crystal & space group & theory & result \\
\hline
MgIr₂Si (magnesium iridium silicide) & Fm-3m, cubic & r²SCAN & mean Bader charge (Mg) 1.63 e; mean Bader charge (Ir) -1.33 e; mean Bader charge (Si) 1.03 e \\
Ca₂HfO₄ (calcium hafnium oxide) & Pbam, orthorhombic & r²SCAN & mean Bader charge (Ca) 1.56 e; mean Bader charge (Hf) 2.67 e; mean Bader charge (O) -1.45 e \\
Rb₂PuI₆ (rubidium plutonium iodide) & P-1, triclinic & r²SCAN+rVV10 & mean Bader charge (Rb) 0.86 e; mean Bader charge (Pu) 1.82 e; mean Bader charge (I) -0.59 e \\
Ag₃IrCl₆F₂ & C2/m, monoclinic & r²SCAN & mean Bader charge (Ag) 0.86 e; mean Bader charge (Ir) 1.21 e; mean Bader charge (Cl) -0.41 e; mean Bader charge (F) -0.67 e \\